When neutral V_Li (9-fold site) in lithium bismuthide in P6_3/mmc (24-site supercell, μ_Li at the Li-rich limit) is calculated with PBEsol+D3(BJ), the formation energy is 1.50 eV.
When neutral V_Re (site 2 of 2) in Re3Ir in I4/mmm (32-site supercell, μ_Re at the Re-rich limit) is calculated with PBEsol, the formation energy is 3.22 eV.